DFT results

Ni₇Pt₅ [P2] by r2SCAN meta-GGA -> average Ni Bader charge 0.33 e, average Pt Bader charge -0.46 e
LaCoSeO₆ [P312] by r2SCAN+U -> average La Bader charge 2.31 e, average Co Bader charge 1.54 e, average Se Bader charge 2.90 e, average O Bader charge -1.13 e
BaGaWO5 [C2/c] by r2SCAN+U -> average Ba Bader charge 1.63 e, average Ga Bader charge 1.93 e, average W Bader charge 2.91 e, average O Bader charge -1.29 e
SrCaPd₂Zn₂ [P3̄m1] by r2SCAN meta-GGA -> average Sr Bader charge 1.39 e, average Ca Bader charge 1.39 e, average Pd Bader charge -1.21 e, average Zn Bader charge -0.18 e
Mg₄InGa₅ [P4/mmm] by r2SCAN meta-GGA -> average Mg Bader charge 1.52 e, average In Bader charge 0.13 e, average Ga Bader charge -1.24 e
GaHfMoO₆ [P4₂nm] by r2SCAN+U -> average Ga Bader charge 2.04 e, average Hf Bader charge 2.75 e, average Mo Bader charge 2.71 e, average O Bader charge -1.25 e
Li2ZrN2 [P-3m1] by r2SCAN meta-GGA -> average Li Bader charge 0.85 e, average Zr Bader charge 2.30 e, average N Bader charge -2.00 e
MgMnPt6 [P4/mmm] by r2SCAN meta-GGA -> average Mg Bader charge 1.66 e, average Mn Bader charge 1.13 e, average Pt Bader charge -0.47 e
Hg₂InBi₅ [Cm] by r2SCAN+rVV10 -> average Hg Bader charge -0.24 e, average In Bader charge 0.31 e, average Bi Bader charge 0.04 e
Ni8Pt [I4/mmm] by r2SCAN meta-GGA -> average Ni Bader charge 0.09 e, average Pt Bader charge -0.68 e
Pu2Ir3Zn [R-3m] by r2SCAN meta-GGA -> average Pu Bader charge 1.30 e, average Ir Bader charge -0.96 e, average Zn Bader charge 0.29 e
Mg₂Rh₅B₃ [P4/mbm] by r2SCAN meta-GGA -> average Mg Bader charge 1.63 e, average Rh Bader charge -0.60 e, average B Bader charge -0.09 e
Ca₆PtP₂ [P6̄2m] by r2SCAN+rVV10 -> average Ca Bader charge 1.30 e, average Pt Bader charge -3.37 e, average P Bader charge -2.21 e
NaGaF4 [Pbcn] by r2SCAN meta-GGA -> average Na Bader charge 0.91 e, average Ga Bader charge 2.21 e, average F Bader charge -0.78 e
MgRh2Sn [P4/mmm] by r2SCAN meta-GGA -> average Mg Bader charge 1.62 e, average Rh Bader charge -1.06 e, average Sn Bader charge 0.51 e
LiSc₂MgHg₄ [R3̄m] by r2SCAN meta-GGA -> average Li Bader charge 0.86 e, average Sc Bader charge 1.54 e, average Mg Bader charge 1.55 e, average Hg Bader charge -1.37 e